DFT results

We ran r2SCAN+rVV10 on a Cl atom (in AlCl2; bonded to Al; accepting an H bond from O; one of 2 alike) of the adsorbed product of the step O-H* + AlCl3 → O-AlCl2* + HCl on hydroxylated anatase TiO2(001), with 4.7 terminal OH per nm² (coverage 0.78 per nm²) (remark: the real surface's full reconstruction is left out; the product may have lower forms) and found that its r(Cl-Al) is 2.13 Å, its H-bond distance as acceptor, measured to the H on the donor O is 2.29 Å and its height relative to the topmost heavy atom of the surface before adsorption is 2.3 Å.